Simulation summary

| Compound | System | Functional | Remark | Result |
|---|---|---|---|---|
| reaction Al(acac)* → Al* + acac* on Al/Cu-terminated η2-CuAl(001) (axes b < c < a) | acac: acetylacetonate | optB88-vdW//rev-vdW-DF2 | this method puts whole depositions too far uphill | Δ_rE for separately adsorbed species 0.51 eV |
| the reaction SiFN(CH3)2* → N(CH3)2* + SiF* on Si-terminated ZrSi2(021) (axes c < a < b) | - | optB88-vdW//rev-vdW-DF2 | not checked against measurements | Δ_rE for separately adsorbed species -0.64 eV |
| reaction Rh(Cp)* → Rh(cyclo[CCHCHCHCH])* + H* on Al/Rh-terminated RhAl(110) precovered with 2.0 Al(CH3) per nm² | in-plane cell area 1.01 nm² | RPBE//rev-vdW-DF2 | this method puts whole depositions too far uphill; an adsorbed state may be short-lived | Δ_rE for separately adsorbed species 0.76 eV |
| reaction SiH3CH3* → SiH2CH3* + H* on Si-terminated PtSi(011) (axes b < a < c) precovered with 3.8 CH3 per nm² | in-plane cell area 1.58 nm² | rev-vdW-DF2 | not checked against measurements | Δ_rE for separately adsorbed species -1.27 eV |
| elementary step cyclo[C(CH2O)CHCHCHCH]* → cyclo[C(CHO)CHCHCHCH]* + H* on the Pt(111) surface | - | rev-vdW-DF2 | not checked against measurements | Δ_rE for separately adsorbed species -0.48 eV |
| bare bixbyite-type In2O3(111) | ligand transfer O* + CF4 → O-CF3* + F*, which hands F to a top In atom (originally bonded to 5 O), surface area of 1.78 nm² per cell | RPBE//r2SCAN+rVV10 | not checked against measurements; the ligand ends on another atom | reaction energy ΔE_r from the isolated reactants to the product -1.08 eV |
| surface decomposition of CH3CHC* to CH2CHC* + H* on the Al termination of Ni2Al3(10-11) | - | optB88-vdW//rev-vdW-DF2 | not checked against measurements | Δ_rE for separately adsorbed species 0.00 eV |
| CH3CH(ads) → CH3C(ads) + H(ads) on Al-terminated D023-ZrAl3(110) | - | optB88-vdW//rev-vdW-DF2 | not checked against measurements | Δ_rE for separately adsorbed species 0.58 eV |
| splitting of adsorbed SiIN(C(CH3)(NCH3))(CH3) into surface-bound SiI and N,N'-dimethylacetamidinate fragments on the CoSi2(110) face terminated by both cobalt and silicon | Me-amd: N,N'-dimethylacetamidinate | r2SCAN+rVV10//rev-vdW-DF2 | not checked against measurements | Δ_rE for separately adsorbed species -0.77 eV |
| α-SiO2 (cristobalite) (101) functionalized with 4.9 NH2 groups per nm² | etch step (*O)3Si(NH2) + HCl(g) → (*O)2SiCl(NH2) + *OH (HCl breaking the Si-O back bond), simulation cell of 1.63 nm² | HSE06-D3(BJ)//r2SCAN+rVV10 with a ωB97M-V cluster correction | not checked against measurements; the surface is metastable, as it has a lower form | energy of the product state with respect to the non-interacting reactants 0.79 eV |
| Al(CH3)F* → Al(CH3)* + F* on Rh(100) | - | RPBE//rev-vdW-DF2 | this method puts whole depositions too far uphill | Δ_rE for separately adsorbed species 0.55 eV |
| clean TiN(100) surface | etch step *NH2 + *NH → *N + NH3(g) (NH3 forming from NH2 and a neighbouring NH; once the site has reacted with 3 HBr), surface area of 1.16 nm² per cell | RPBE//r2SCAN+rVV10 | not checked against measurements; the initial surface may have a lower form; the reference surface relaxed to a lower form | net reaction energy after product desorption -0.57 eV |
| the reaction NH3* → NH2* + H* on Ir(111) precovered with 1.9 hfac per nm² | 1.61 nm² cell, hfac: hexafluoroacetylacetonate | r2SCAN+rVV10//rev-vdW-DF2 | not checked against measurements; the layer rearranges into a higher form than its reference, and a lower one may exist | Δ_rE for separately adsorbed species 0.32 eV |
| reaction Al(CH3CH(CH2)CH3)* → Al* + CH3CH(CH2)CH3* on Al/Cu-terminated θ-CuAl2(101) | - | r2SCAN+rVV10//rev-vdW-DF2 | this method puts whole depositions too far uphill | Δ_rE for separately adsorbed species -0.02 eV |
| bare diamond(100)-(2×1) with unbuckled dimers | etch step F2(g) → 2 F (each on 1 C) (F2 breaking its F-F bond), simulation cell of 1.01 nm² | RPBE//r2SCAN+rVV10 | not checked against measurements; its electronic state is in doubt; r2SCAN+rVV10's magnetism here may be an artefact | energy of the product state with respect to the non-interacting reactants -6.24 eV |
| the reaction TaH2(NH3)Cp2* → TaH(NH3)Cp2* + H* on N-terminated ε-TaN(10-11) | - | optB88-vdW//rev-vdW-DF2 | this method puts whole depositions too far uphill; an adsorbate's ring lies on the surface, and has nearly left its metal | Δ_rE for separately adsorbed species -0.44 eV |
| CH2N* → CH2* + N* on the Mo/Si-terminated (110) surface of tetragonal MoSi2 | - | rev-vdW-DF2 | not checked against measurements | Δ_rE for separately adsorbed species -0.39 eV |
| amorphous HfO2 | reaction Hf-O + H2S → Hf-SH + H-O of one molecule with one Hf-O bond, at one 2.12 Å bond picked for a low transition state, with the attacked Hf bonded to 7 O, and the leaving O to 3 Hf at angles of 103° and 141° to the bond | rev-vdW-DF2 on r2SCAN+rVV10 geometries | the same calculation in r2SCAN+rVV10 missed its lab check on reaction energies; a learned potential made the glass; other bonds change too; the search is unsure in glasses with a metal; the attacked bond doesn't fully break | energy change on reaction, starting from the free gas and the gas-free glass (negative when favoured) 0.84 eV |
| La2Si2O7 in non-crystalline form | reaction La-O + CH3OH → La-OCH3 + H-O of one molecule with one La-O bond, for one 2.51 Å La–O linkage taken as typical, its attacked La having 7 bonds to O and its outgoing O having 1 to Si and 2 to La, at 97° and 136° to the linkage | PBE0-D3(BJ) on r2SCAN+rVV10 geometries | the same calculation in r2SCAN+rVV10 missed its lab check on reaction energies; a learned potential made the glass; other bonds change too; the search is unsure in glasses with a metal; the molecule falls apart with no barrier | energy change on reaction, starting from the free gas and the gas-free glass (negative when favoured) 1.05 eV |
| hydroxylated α-Al2O3(0001), with 15.3 bridging OH per nm² | reaction O-H* + O-Zn(OH)* → (O)2Zn* + H2O (condensation; following O-H* + ZnMe2 → O-ZnMe* + CH4 and then O-ZnMe* + H2O → O-Zn(OH)* + CH4; the grafted Zn is bonded to one O and two OH of the surface), 1.37 nm² cell | RPBE//r2SCAN+rVV10 | not checked against measurements | ΔE_rxn (to separated products) 1.90 eV; energy of reaction to the separated products at the best site found 0.99 eV; ΔE to the adsorbed products (before desorption) 1.10 eV; energy required to desorb the gaseous product 0.80 eV |
| clean silicon (111) surface with a 2×2 array of adatoms | reaction Si2Cl6(g) → SiCl3* + SiCl3* (dissociative adsorption; SiCl3 goes to the Si rest atom and SiCl3 to the Si adatom) at an adatom and the nearest rest atom (bare Si and bare Si), A = 1.54 nm² per surface cell | RPBE//r2SCAN+rVV10 | not checked against measurements | overall reaction energy, from the separated reactants to the product -1.30 eV |
| WO3 in non-crystalline form | reaction W-O + HBr → W-Br + H-O of one molecule with one W-O bond, mean value for 2 representative bonds | rev-vdW-DF2 on r2SCAN+rVV10 geometries | the same calculation in r2SCAN+rVV10 missed its lab check on reaction energies; a learned potential made the glass; its cells are open ones, with large voids; the search is unsure in glasses with a metal; many such bonds gave no path; at some sites the attacked bond doesn't fully break | energy change on reaction, starting from the free gas and the gas-free glass (negative when favoured) -0.25 eV |
| the reaction SiH2CH2CHCH2* → CH2CHCH2* + SiH2* on Ni/Si-terminated NiSi(010) (axes b < a < c) | - | r2SCAN+rVV10//rev-vdW-DF2 | not checked against measurements | Δ_rE for separately adsorbed species -0.21 eV |
| bare anatase TiO2(101) | reaction SiCl3* → SiCl2* + Cl* (further dissociation; following Si2Cl6 → SiCl3* + SiCl3*; the grafted Si is bonded to one O of the surface; SiCl3 = trichlorosilyl), 1.16 nm² cell | rev-vdW-DF2//r2SCAN+rVV10 | not checked against measurements; other bonds change too; the initial surface has a lower form | energy of reaction -1.92 eV |
| the reaction NH* → H* + N* on Al-terminated NiAl(100) | - | rev-vdW-DF2 | not checked against measurements | Δ_rE for separately adsorbed species -0.27 eV |
| the reaction SiH3Cl* → SiH2Cl* + H* on Si-terminated TaSi2(10-12) precovered with 6.5 I per nm² | 1.53 nm² cell | optB88-vdW//rev-vdW-DF2 | not checked against measurements; the surface itself rearranges; an adsorbed state may be short-lived; the search may have missed a lower arrangement of the layer | Δ_rE for separately adsorbed species 1.02 eV |
| otherwise clean Ge(001)-2×1 | reaction F* + H* → HF(g) (recombinative desorption) at facing atoms of two dimer rows (Ge-F and Sn-H), 2.56 nm² cell | HSE06-D3(BJ)//r2SCAN+rVV10 | not checked against measurements | reaction energy including product desorption 0.70 eV; ΔE(ads. products), pre-desorption reaction energy 0.44 eV; ΔE_des of the gaseous product 0.26 eV |
| the reaction dmbd* → CH3C(CH)C(CH2)CH3* + H* on Al/Ru-terminated RuAl(110) | dmbd: 2,3-dimethylbutadiene | optB88-vdW//rev-vdW-DF2 | not checked against measurements | Δ_rE for separately adsorbed species 0.09 eV |
| surface reaction H2O(ads) + I(ads) → HI(ads) + OH(ads) on Si-terminated HfSi(210) (lattice parameters b < c < a) | - | RPBE//rev-vdW-DF2 | not checked against measurements | Δ_rE for separately adsorbed species 0.79 eV |
| clean GaSb(110) surface | etch step (*Sb)2(*SbF)GaF → the surface without it + GaF(g) (GaF leaving; once the site has reacted with 1 F2), surface area of 1.58 nm² per cell | HSE06-D3(BJ)//r2SCAN+rVV10 | not checked against measurements | net reaction energy after product desorption 2.01 eV; energy change on desorption of the gaseous product 1.02 eV |
| the reaction CH3OH* → CH3O* + H* on Ru(0001) precovered with 2.9 tmm per nm² | 1.02 nm² cell, tmm: trimethylenemethane | RPBE//rev-vdW-DF2 | not checked against measurements | Δ_rE for separately adsorbed species 0.54 eV |
| H-terminated Si(001)-(2×1) | reaction GeH3(g) + H* → GeH4(g) (abstraction by a radical) at a surface Ge atom next to Ge, in-plane supercell area of 2.36 nm² | HSE06-D3(BJ)//r2SCAN+rVV10 with a CCSD(T) cluster correction | not checked against measurements | E_rxn (non-interacting reactants to non-interacting products) -0.54 eV; net energy change for adsorption plus surface reaction, starting from separated reactants and excluding product desorption -0.81 eV; energy required to desorb the gaseous product 0.27 eV |